{"formula": "TaWIr6", "sg": "P-6m2", "case": "under biaxial strain of +2% in the (0001) plane, other dimensions fixed", "xc": "r2SCAN", "theoretical VBM–CBM gap [eV]": 0.0}
{"formula": "C4H4GaI3N2", "sg": "P-1", "case": "-1.2% biaxial strain in the (010) plane", "xc": "HISS+SOC", "theoretical VBM–CBM gap [eV]": 3.6}
{"formula": "NaCaLaBr6", "sg": "P3", "xc": "HSE06", "theoretical VBM–CBM gap [eV]": 5.1}
{"formula": "NbCo2", "sg": "P63/mmc", "case": "-1.5% [0001] uniaxial strain, lateral dimensions fixed", "xc": "HISS", "theoretical VBM–CBM gap [eV]": 0.0, "measured": "unstrained NbCo2 (MgCu2 type, Fd-3m): band gap 0 eV (a metal, no gap)"}
{"formula": "HfTaS2Se2", "case": "two-dimensional crystal, biaxial strain ε_∥ = +4.8%", "xc": "LDA", "theoretical VBM–CBM gap [eV]": 0.0}
{"formula": "AgAu3Hg4S4", "sg": "P-1", "case": "biaxial ε_∥ = -1.5%, (100) plane", "xc": "HSE06", "theoretical VBM–CBM gap [eV]": 2.0}
{"formula": "NbHf2Se2Te4", "sg": "P3m1", "case": "with the lattice vectors of NbMo2Se2Te4", "xc": "r2SCAN+rVV10", "theoretical VBM–CBM gap [eV]": 0.0}
{"formula": "C24H18N6", "sg": "P-1", "xc": "rVV10", "remark": "doubtful: the gap is so narrow that the bands may be crossed or inverted", "theoretical VBM–CBM gap [eV]": 0.1}
{"formula": "Sn4C5", "sg": "C2/m", "xc": "HSE06", "theoretical VBM–CBM gap [eV]": 0.0}
{"formula": "Sr2Ca2Sb2Se", "sg": "I4/mmm", "xc": "PBEsol0", "theoretical VBM–CBM gap [eV]": 1.9}
{"formula": "C26H17F2NO4", "sg": "P-1", "xc": "HISS", "theoretical VBM–CBM gap [eV]": 4.1}
{"formula": "Cs4RbCuSb2", "sg": "R-3m", "case": "+2% [1-100] uniaxial strain", "xc": "PBEsol", "theoretical VBM–CBM gap [eV]": 0.7}
{"formula": "AsCl3", "sg": "R-3", "case": "at 2 GPa", "xc": "TASK", "theoretical VBM–CBM gap [eV]": 4.6}
{"formula": "ordered Sn0.375Ge0.3125Si0.3125", "sg": "P3m1", "case": "biaxial ε_∥ = +2%, (0001) plane", "xc": "HSE06", "theoretical VBM–CBM gap [eV]": 0.0}
{"formula": "BaMgAsH", "sg": "P4/nmm", "xc": "HSE06", "theoretical VBM–CBM gap [eV]": 2.0}
{"formula": "Ti2CdI4", "sg": "C2/m", "case": "biaxial ε_∥ = -0.8%, (001) plane", "xc": "HSE06", "theoretical VBM–CBM gap [eV]": 0.4}
{"formula": "TlLiZnS2", "sg": "I-4m2", "xc": "HSE06", "theoretical VBM–CBM gap [eV]": 2.6}
{"formula": "ordered PbS0.2Se0.6Te0.2", "sg": "I4mm", "xc": "mBEEF", "theoretical VBM–CBM gap [eV]": 0.7}
{"formula": "ReFe6Ge6", "sg": "P6/mmm", "xc": "PBEsol+DMFT", "theoretical VBM–CBM gap [eV]": 0.0}
{"formula": "diarsenic triselenide (As2Se3)", "case": "two-dimensional crystal, biaxial strain ε_∥ = +2.4%", "xc": "HSE06@PBE", "theoretical VBM–CBM gap [eV]": 1.0}
{"formula": "C4HN5", "sg": "P21/c", "case": "at 4 GPa", "xc": "DD-r2SCANH", "theoretical VBM–CBM gap [eV]": 6.2}
{"formula": "WSnSe4", "sg": "Cm", "xc": "r2SCAN", "theoretical VBM–CBM gap [eV]": 0.0}
{"formula": "Ti2Co3NiAl10", "sg": "Amm2", "case": "+1.6% [010] uniaxial strain", "xc": "AM05", "theoretical VBM–CBM gap [eV]": 0.0}
{"formula": "CV2", "sg": "P-3m1", "case": "biaxial ε_∥ = +1%, (11-20) plane", "xc": "HSE06", "theoretical VBM–CBM gap [eV]": 0.0, "measured": "unstrained VC0.5 (alloy, orthorhombic, Pbcn): band gap 0 eV (a metal, no gap)"}
{"formula": "carbon dioxide (CO2)", "sg": "P42/mnm", "case": "4 GPa", "xc": "HSE06", "theoretical VBM–CBM gap [eV]": 8.5}
{"formula": "Ru2PdNiSiGe3", "sg": "Pm", "xc": "HSE06", "theoretical VBM–CBM gap [eV]": 0.0}
{"formula": "BaSrCrNbO6", "sg": "F-43m", "case": "spins alternating (001) planes", "xc": "HSE06", "theoretical VBM–CBM gap [eV]": 3.4}
{"formula": "dicopper telluride (Cu2Te)", "sg": "Cmcm", "case": "under biaxial strain of +2% in the (010) plane, other dimensions fixed", "xc": "LDA", "theoretical VBM–CBM gap [eV]": 0.0, "measured": "unstrained Cu2Te (phase not stated): optical gap 1.08 eV"}
{"formula": "ordered GeS0.25Se0.5Te0.25", "sg": "Pm", "case": "applied [010]–[100] shear of +4.5%", "xc": "LDA", "theoretical VBM–CBM gap [eV]": 0.4}
{"formula": "sodium dihydrogen orthophosphate (NaH2PO4)", "sg": "Fdd2", "xc": "HSE06", "theoretical VBM–CBM gap [eV]": 7.5}
{"formula": "TaNb2Co2Al7", "sg": "Cm", "xc": "LDA", "theoretical VBM–CBM gap [eV]": 0.0}
{"formula": "Y5ScNi2Zn4", "sg": "C2/m", "xc": "HSE06", "theoretical VBM–CBM gap [eV]": 0.0}